Formula & Space group & Case & Theory & Remark & Substitution energy [eV] \\
\hline
BaSeS & Cc & sulfur-site bromine, sublattice concentration 1/8 & PBEsol & doubtful: it includes the strain energy of another functional's geometry & -0.66 \\
LaYO3 & R32 & yttrium-site barium, sublattice concentration 1/6 & r2SCAN & - & 4.70 \\